First-principles data

We ran transition-state theory on PBE0-D3(BJ) on r2SCAN+rVV10 geometries on one HF molecule in amorphous Si4O5N2 (remark: not checked against measurements; a learned potential made the glass; may hold only below about 10^3 Pa; for the intact gas, which may also react with the glass; uncertain by an order of magnitude or more; a real film may be far more permeable; in some cells the gas reacts beyond the saddle, or one of the path's saddles is unconfirmed, so the barrier may be too low, or the top is approximate, as no saddle converged) and found that its lg P at 25 °C (permeability P in mol/(m·s·Pa), dilute permeant, median over 5 cells) is -26.1.
We ran HSE06 (partly with r2SCAN force constants) + T-matrix and Boltzmann transport on zirconium replacing indium in ZnInGaO4 (R3m) (ordered host, 1×10²⁰ defects per cm³ in charge state +1, excluding free-carrier scattering) (remark: the same calculation in r2SCAN missed its lab check on dopants that give free carriers; the defect's scattering is probably a little low; the change in the bonds probably reaches beyond the atoms calculated; the real, disordered material conducts heat much less well) and found that its κ_lat perpendicular to c at room temperature is 26.3 W/m-K and its c-axis lattice thermal conductivity κL at room temperature is 18.1 W/m-K.
When Ti adatom on free-standing monolayer black phosphorus is calculated with r2SCAN+rVV10 (remark: the same atoms are lower as another defect; not checked against measurements), the binding energy of the free neutral atom to the sheet (positive if bound) is 3.32 eV.
We ran r2SCAN+rVV10 on the reaction MoO2Cl2 → MoO2Cl* + Cl* at a full inhibitor layer of methanesulfonic acid (bound by MeSO3H → CH3SO3* + ½ H2; 5.9 per nm²), less one molecule per cell, on bare Mo(110) (1.54 nm² cell) (remark: not checked against measurements; the inhibitors move aside, over an unknown barrier; the reference layer relaxed to a lower form) and found that its reaction energy before product desorption, relative to the separated reactants is -0.82 eV.
We ran HSE06 on ruthenium replacing hafnium in monoclinic HfO2 (P21/c) (charge 0, spin 1, about C1 symmetry, nucleus: Ru with 6 O at 1.92 to 2.19 Å, part of the defect and with the most spin) (remark: not checked against measurements) and found that its ¹⁰¹Ru NQCC (eQV_zz/h) is -234 MHz and its asymmetry parameter of the electric-field-gradient (EFG) tensor is 0.56.
We ran ωB97M-V/SMD//B3LYP-D4 on the second intermediate in the aqueous cleavage of the Si-As bond of Si(OH)3-AsH2 (a cluster model of arsenic-doped silicon) by F⁻ (3 further explicit waters, etchant at 1 mol/L, associative path; at this point: with the bond broken and a new group on the center) and found that its IAO atomic charge at the Si centre is 1.99 e, its IAO-derived partial atomic charge on the As being displaced is -0.63 e and its Wiberg bond order (WBO) of the new silicon–fluorine bond is 0.60.
When the reaction MoH(NH3)Cp2* → MoHCp2* + NH3* on Mo/N-terminated β-Mo2N(001) is calculated with rev-vdW-DF2 (remark: this method puts whole depositions too far uphill; the program warned about an electronic state), the reaction energy with each species adsorbed separately is -0.60 eV.
When the originally adsorbate-free (101) facet of anatase TiO2 after an uptake of 7.8 HCl per nm² (lateral cell area of 1.16 nm²) is calculated with rev-vdW-DF2//r2SCAN+rVV10, the shift of the vacuum level from the unmodified surface, relative to the potential deep in the slab is 0.76 eV.